Computed values

Ta3NbPt4 (space group Fmm2) was studied in r2SCAN, where its density of electronic states g(E) within roughly 0.4 eV on either side of the Fermi level equals 0.736 states/eV per atom, its maximum zone-centre phonon frequency ω_max of the modelled cell equals 223.2 cm-1 and its ΔE_mix vs. Pmma NbPt and Pmma TaPt equals -2.421 meV per atom.

Within AM05+SOC, RuAl₂ (space group I4/mmm) (uniaxially strained by +2.25% along [001], zero transverse strain) is found to have a min. optical phonon freq. at Γ (imag. as negative) of 241.2 cm-1.

Within PET-OMAD-S (machine-learned potential), B₃AlAsSb₃ (space group R3m) (in the unit cell of B₃AlPSb₃) (remark: without LO-TO splitting) is found to have an ω_max(Γ) of 683 cm-1.

Within r2SCAN, SrZnPtO₄ (space group P2/m) is found to have a static k value of 10.9.

Within PBEsol, CsBiSeTe (space group R3m) is found to have a stiffness matrix element C33 of 54.22 GPa, a stiffness matrix element C44 of 20.18 GPa, a ν_VRH of 0.272, a vL (polycrystal) of 2.891 km s⁻¹, a polycrystalline shear wave velocity of 1.619 km s⁻¹ and a θD^el of 162.0 K.

YAg₂Zn₂ (space group I4/mmm) ((110) biaxial strain, ε = +2.4%) was studied in PBEsol, where its average volume per atom equals 19.2 Å³/atom.

Cd2Zn4SeTe5 (space group P3m1) was studied in TASK, where its directionally averaged hole effective mass (harmonic mean) equals 0.365 mₑ.

Within HSE06, Mg₂ScPd₃ (space group P4/mmm) (remark: doubtful: it includes the strain energy of another functional's geometry) is found to have a ΔHf of -0.94 eV per atom.

Lu₂RuAgC (space group P4/mmm) was studied in SevenNet-0 (machine-learned potential), where its ΔHf equals -0.39 eV per atom.

B1 barium telluride was studied in TASK, where its theoretical energy gap equals 3.00 eV.

Ca₂AlGaO₅ (space group Cm) was studied in SCAN+rVV10, where its average volume per atom equals 11.7 Å³/atom.

Within HISS+SOC, Cd₂ScZn (space group F-43m) is found to have a theoretical energy gap of 0.00 eV.

Within mBEEF, SrPt₃Ga₂ (space group P6/mmm) is found to have a density of electronic states g(E) within roughly 0.2 eV on either side of the Fermi level of 0.244 states/eV per atom.

MgLi₂SiTe₄ (space group I-42m) (-2% uniaxial strain parallel to [100]) was studied in r2SCAN, where its min. optical phonon freq. at Γ (imag. as negative) equals 50.23 cm-1, its average ε∞ equals 5.614 and its direction-averaged n(0) equals 2.369.

TiGe₃O₈ (space group P2/m) was studied in r2SCAN, where its average volume per atom equals 9.6 Å³/atom.

MgGa₂GeN₄ (space group I-42m) (in the unit cell of MgGa₂SnN₄) was studied in DD-r²SCANH+SOC, where its theoretical energy gap equals 3.20 eV.